compound, symmetry, system, method, result
Be2SnGeAs4, I-4, +1% biaxial strain in the (001) plane, WC, cell volume per atom 21 Å³ per atom
Ta3N, P-6m2, -, optB88-vdW, formation energy -0.6 eV per atom